DFT results

Within HSE06 hybrid DFT, Li on Zn's site next to N on O's site in InGaZnO4 in P2/m (with its cations ordered, on the O site with 2 Ga + 2 Zn neighbours at a mean 2.03 Å, net spin 2 μB at charge +2 and 1 μB at charge +1, in a metastable form at charge +2) (remark: one charge is never the lowest (negative U); such barriers missed their lab check, and real ones can be far lower) is found to have a classical barrier to electron trapping by the defect in charge state +2, from configuration-coordinate curves of 0.06 eV, a Marcus electron-capture barrier, q = +2 of 0.10 eV, a classical activation energy for hole capture at charge +1, from the CC diagram of 0.05 eV and a Marcus barrier for hole capture in charge state +1 of 0.06 eV.
An N atom (in C2H7GaN; bonded to 2 H and Ga; accepting an H bond from O) of the adsorbed product of the step O-GaEt2* + NH3 → O-GaEt(NH2)* + C2H6 (earlier: GaEt3 binds at O-H and loses Et as C2H6) on α-cristobalite SiO2(101) with 4.9 Q³ silanols/nm² (adsorption density 0.61 nm⁻²) was studied in r2SCAN+rVV10 (remark: the product may have lower forms), where its N-H bond length (min) equals 1.01 angstrom, its d_max(N–H) equals 1.02 angstrom, its d_N-Ga equals 1.90 angstrom, its H···acceptor distance of the hydrogen bond accepted from O equals 1.62 angstrom and its vertical distance above the highest heavy atom of the adsorbate-free surface equals 1.1 angstrom.
Within ωB97M-V/SMD//B3LYP-D4, TS2 of the aqueous Ge(OH)3-OGe(OH)3 + H2O reaction (Ge–O cleavage, cluster model of GeO2) (2 further explicit waters, in pure water, associative path; at this point: 2 H transfers) is found to have a Wiberg bond index of the Ge–O bond to the leaving group of 0.66, an IAO-derived charge of the germanium center of 1.72 e and an IAO-derived partial atomic charge on the O being displaced of -0.95 e.
A boron substitutional on magnesium (B_Mg) in rock-salt MgO (spin magnetic moments of 1 and 0 μB in charge states 0 and -1, respectively) was studied in HISS (remark: a lower electronic state was found; such values missed their lab check), where its E_rel (q = 0, from the q = -1 geometry) equals 3.11 eV and its E_rel (q = -1, from the q = 0 geometry) equals 2.05 eV.
Within r2SCAN+rVV10, the ligand transfer F* + TiBr4 → Br* + TiFBr3, which hands Br to a top Zn atom (originally bonded to 4 F and 1 O) on F-terminated wurtzite ZnO(10-10) with 11.9 F/nm² (1.34 nm² surface cell) (remark: the surface is metastable, as it has a lower form) is found to have a Bader charge of the reacting Zn at the TS of 1.36 e, a Bader charge of the reacting F at the TS of -0.74 e, a Bader charge of the reacting Ti at the TS of 1.99 e and a Bader charge of the reacting Br at the TS of -0.53 e.
An H atom (neighbours In at 1.79 Å (which has 5 O), In at 1.98 Å (5 O); nearest O at 2.47 and 2.52 Å) at an O vacancy with one H 3.8 Å away (charge 0; as H on metal; the missing O was bonded to 2 In and 1 Zn; the metals nearest to the vacant site are Zn at 1.6 Å, Ga at 1.8 Å, Zn at 2.2 Å, Zn at 3.1 Å and In at 3.1 Å) in amorphous In-Ga-Zn oxide (In:Ga:Zn = 2:1:2) was studied in r2SCAN meta-GGA (remark: not checked against measurements; a learned potential made the glass; this form is never the stable one in HSE06), where its ¹H isotropic hyperfine coupling constant equals 10.3 MHz, its ¹H hyperfine coupling tensor principal component (smallest in magnitude) equals 9.4 MHz, its principal hyperfine parameter Aii of ¹H (second largest in magnitude) equals 9.7 MHz and its ¹H HFCC (largest-magnitude principal component) equals 11.9 MHz.
Within RPBE on rescaled rev-vdW-DF2 geometries, a single Sc_Si substitution in the top atomic plane of the Si-terminated (021) surface of C49-TiSi2 (b the longest axis and a the shortest) (remark: the same calculation in rev-vdW-DF2 missed its lab check on pure metals; the real surface would probably be partly covered by its own adatoms) is found to have a substitution energy of Sc for Si relative to bulk Sc and bulk Si of -0.09 eV and a segregation energy relative to the equivalent site 5.4 Å below the surface (negative if this site is favored) of -1.22 eV.
Within r2SCAN-D4/SMD//B3LYP-D4 with no outer waters, the reaction [Cr(H2PO4)(H2O)5]²⁺ + H2PO4⁻ ⇌ [Cr(H2PO4)2(H2O)4]⁺ + H2O in aqueous solution (ligand, in any protonation state: phosphate) (remark: the same calculation in ωB97M-V/SMD missed its lab check; the method's mean absolute error on like measurements is 10.1 log units) is found to have a lg K for complex formation at 25 °C of 12.9.